First-principles data

Within DFT (r2SCAN), Pt solute in Ni₂Al₃ [P3̄m1, No. 164] (rich limits set by the pure elements or spontaneous vacancies, ignoring other compounds) (remark: this method missed its lab check) is found to have an activation energy for Ni-vacancy-mediated diffusion at equilibrium under Ni-rich conditions, referenced to the most stable site of 4.84 eV and an Al-rich equilibrium activation enthalpy of diffusion via V_Ni, with its most stable site as the zero of energy of 3.24 eV.